First-principles data

compound	case	method	remark	quadrupole coupling C_Q of ¹⁷O [MHz]
gallium zinc oxide (amorphous, 1 Ga per 1 Zn)	O atom (bonded to 1 Ga and 2 Zn; 3.17 Å from the defect) at interstitial H (charge +1; as a hydroxyl; nearest metals Ga at 2.4 Å, Zn at 2.4 Å, Ga at 3.0 Å, Zn at 3.1 Å and Zn at 3.5 Å)	LAK on r2SCAN geometries	such values missed their lab check; a learned potential made the glass	4.01
amorphous In-Ga-Zn oxide (In:Ga:Zn = 2:1:2)	O atom (bonded to 1 In and 2 Ga; 2.66 Å from the defect) at interstitial H (charge -1; as H on metal; nearest metals Ga at 1.6 Å, Ga at 1.9 Å, Zn at 3.1 Å, In at 3.1 Å and Ga at 3.4 Å)	LAK on r2SCAN geometries	such values missed their lab check; a learned potential made the glass; usually not the lowest form at this charge; includes a lasting rearrangement of the glass	4.51